DFT results

Formula & Space group & Theory & Result \\
\hline
NiRhCu & P2$_{1}$/m & r2SCAN & ⟨V$_{Bader}$⟩(Ni) 10.8 Å³; ⟨V$_{Bader}$⟩(Rh) 14.4 Å³; ⟨V$_{Bader}$⟩(Cu) 11.2 Å³ \\
Sr$_{3}$AuIn$_{3}$Ge$_{2}$ & P$\bar{6}$2m & r2SCAN & ⟨V$_{Bader}$⟩(Sr) 19.6 Å³; ⟨V$_{Bader}$⟩(Au) 30.0 Å³; ⟨V$_{Bader}$⟩(In) 26.6 Å³; ⟨V$_{Bader}$⟩(Ge) 33.1 Å³ \\
RbBS2 & R-3c & r2SCAN+rVV10 & ⟨V$_{Bader}$⟩(Rb) 28.4 Å³; ⟨V$_{Bader}$⟩(B) 4.8 Å³; ⟨V$_{Bader}$⟩(S) 36.3 Å³ \\
ZrNiGa$_{5}$ & P4/mmm & r2SCAN & ⟨V$_{Bader}$⟩(Zr) 14.6 Å³; ⟨V$_{Bader}$⟩(Ni) 13.5 Å³; ⟨V$_{Bader}$⟩(Ga) 16.9 Å³ \\
Mg$_{5}$Pd$_{6}$Cu & Immm & r2SCAN & ⟨V$_{Bader}$⟩(Mg) 5.4 Å³; ⟨V$_{Bader}$⟩(Pd) 23.7 Å³; ⟨V$_{Bader}$⟩(Cu) 12.9 Å³ \\
LaIrAsF & P4/nmm & r2SCAN & ⟨V$_{Bader}$⟩(La) 19.8 Å³; ⟨V$_{Bader}$⟩(Ir) 18.8 Å³; ⟨V$_{Bader}$⟩(As) 19.7 Å³; ⟨V$_{Bader}$⟩(F) 13.1 Å³ \\
MoTe$_{4}$Br & P$\bar{1}$ & r2SCAN+rVV10 & ⟨V$_{Bader}$⟩(Mo) 15.1 Å³; ⟨V$_{Bader}$⟩(Te) 33.4 Å³; ⟨V$_{Bader}$⟩(Br) 34.6 Å³ \\
RbBa(CO$_{3}$)F & P$\bar{6}$m2 & r2SCAN & ⟨V$_{Bader}$⟩(Rb) 28.0 Å³; ⟨V$_{Bader}$⟩(Ba) 23.8 Å³; ⟨V$_{Bader}$⟩(C) 3.6 Å³; ⟨V$_{Bader}$⟩(O) 17.3 Å³; ⟨V$_{Bader}$⟩(F) 19.7 Å³ \\
Li2In2Te3Se & C2 & r2SCAN+rVV10 & ⟨V$_{Bader}$⟩(Li) 4.0 Å³; ⟨V$_{Bader}$⟩(In) 23.6 Å³; ⟨V$_{Bader}$⟩(Te) 49.9 Å³; ⟨V$_{Bader}$⟩(Se) 41.9 Å³ \\
Co$_{2}$Pt & I4/mmm & r2SCAN & ⟨V$_{Bader}$⟩(Co) 10.5 Å³; ⟨V$_{Bader}$⟩(Pt) 16.3 Å³ \\
Li$_{5}$VO$_{4}$ & P$\bar{1}$ & r2SCAN+U & ⟨V$_{Bader}$⟩(Li) 2.8 Å³; ⟨V$_{Bader}$⟩(V) 8.3 Å³; ⟨V$_{Bader}$⟩(O) 15.1 Å³ \\
Ca$_{4}$IrO$_{6}$ & R$\bar{3}$c & r2SCAN & ⟨V$_{Bader}$⟩(Ca) 11.7 Å³; ⟨V$_{Bader}$⟩(Ir) 11.6 Å³; ⟨V$_{Bader}$⟩(O) 13.6 Å³ \\